First-principles data

compound & symmetry & case & theory & remark & emission width at 0 K (hole capture at charge -2) [eV] \\
\hline
monoclinic HfO2 & P21/c & interstitial O, net spin 1 μB at charge -1 and 0 μB at charge -2 & HISS & one charge is never the lowest (negative U); the host also self-traps holes; such values missed their lab check & 0.55 \\